{"formula": "cobalt zinc telluride CoZnTe2", "sg": "P-4m2", "xc": "WC", "remark": "doubtful: it includes the strain energy of another functional's geometry", "formation energy [eV per atom]": 0.12}
{"formula": "ZnLiPTe4", "sg": "I-4", "xc": "PBEsol", "Debye temperature (elastic) [K]": 137.7}
{"formula": "SrV2As2O10", "sg": "Fdd2", "xc": "PBE+U", "net spin moment [μB/atom]": 0.13}
{"formula": "magnesium tin bromide Mg2SnBr6", "case": "two-dimensional structure, +0.8% in-plane biaxial strain", "xc": "r2SCAN+rVV10", "conduction band minimum below the vacuum level [eV]": 3.23}
{"formula": "barium titanium tin oxide Ba2TiSnO6", "sg": "P4/mmm", "case": "under biaxial strain of -2% in the (110) plane", "xc": "PET-MAD-S 1.6 (machine-learned potential)", "V/N [Å³/atom]": 13.1}
{"formula": "cesium gold sulfide Cs3AuS", "sg": "P6_3/mmc", "xc": "PBEsol", "V/N [Å³/atom]": 48.8}
{"formula": "hexagonal close-packed metallic silver", "case": "initial structure: hcp", "xc": "EAM (force field)", "energy per atom referenced to the P63/mmc structure [meV per atom]": 0.16}
{"formula": "Hf2SiN4", "sg": "Cc", "xc": "PBE", "harmonic average of the effective mass of holes over crystal directions [m0]": 2.041}
{"formula": "Ir2Cu3Al3", "sg": "P-6m2", "xc": "r2SCAN", "remark": "doubtful: it includes the strain energy of another functional's geometry", "formation energy [eV per atom]": -0.38}
{"formula": "MnFePtNi9", "sg": "P4mm", "case": "-2.4% biaxial strain in the (110) plane", "xc": "PBE", "electronic density of states near the Fermi level (within about 0.4 eV) [states/eV per atom]": 1.104, "electron spin polarization in an energy window around EF [%]": -32.51, "largest atomic spin magnetic moment [Bohr magnetons]": 3.133}
{"formula": "K2Rb2PCl", "sg": "R-3m", "xc": "PBEsol", "remark": "doubtful", "electronic density of states near the Fermi level (within about 0.2 eV) [states/eV per atom]": 0.202}
{"formula": "iron cobalt boride Fe3CoB4", "sg": "C222_1", "xc": "PET-OMat-S (machine-learned potential)", "V/N [Å³/atom]": 7.9}